First-principles data

| Crystal | Symmetry | Method | Result |
|---|---|---|---|
| Cu-Al compound Cu5Al3 | Cmmm | DFT-r2SCAN | E_f -0.22 eV per atom |
| Au-Ga-Sn compound Au2GaSn8 | C2/m | DFT-r2SCAN | number of 5s electrons per tin atom in filled states 1.6; centroid of the occupied Sn 5s PDOS (E_F = 0) -6.88 eV; number of 5p electrons per tin atom in filled states 2.4; centroid of the occupied Sn 5p PDOS (E_F = 0) -3.29 eV |
| RuAgP (ruthenium silver phosphide) | P4/nmm | DFT-r2SCAN | electric field gradient (EFG) V_zz at phosphorus nuclei -2.07 ×10²¹ V/m²; EFG asymmetry (P) 0.00 |
| Ba3Sc2H2O5 | I4/mmm | DFT-r2SCAN | E above hull 0.0 meV atom⁻¹; cohesive energy E_c 5.55 eV per atom; ρ_calc 4.97 g/cc |
| Ag-Zn-Al compound Ag6ZnAl5 | C2/m | DFT-r2SCAN | width of the hyperbolic frequency range 0.00 eV; mean imaginary dielectric constant ε₂ due to interband transitions at wavelengths of 800 to 2500 nm 35 |
| Ni5GaB2 (nickel gallium boride) | Immm | DFT-r2SCAN | 400–700 nm absorption cross section per volume of a sphere in water in the small-particle limit 19 μm²/μm³; 700–1350 nm absorption cross section per volume of a sphere in water in the small-particle limit 4.6 μm²/μm³ |
| PdSBr2 | P-1 | r²SCAN+rVV10 | electron m* at 20° relative to [110] 0.50 mₑ; electron m* at 9° relative to [101] 1.4 mₑ; electron effective mass along a direction 24° from [100] 4.6 mₑ |
| Y-Sc-Cu compound YScCu10 | Pmmm | DFT-r2SCAN | width of the hyperbolic frequency range 0.00 eV; mean imaginary dielectric constant ε₂ due to interband transitions at wavelengths of 800 to 2500 nm 39 |
| Ta10Ga6C (tantalum gallium carbide) | P-31m | DFT-r2SCAN | calculated energy band gap 0.00 eV |
| PtGe2 (platinum digermanide) | P21/c | DFT-r2SCAN | (ρλ)_max (worst transport axis) 17.9 ×10⁻¹⁶ Ω m² |
| BaOsGa3 | Pm-3m | DFT-r2SCAN | ω_p 2.95 eV; root-mean-square Fermi velocity 4.57 ×10⁵ m/s; bulk resistivity × electron mean free path 26.5 ×10⁻¹⁶ Ω m² |
| CrMnFeSb (chromium manganese iron antimonide) | F-43m | DFT-r2SCAN | interband contribution to ε_2 at 3 eV 22; interband contribution to ε_2 at 5 eV 9.2 |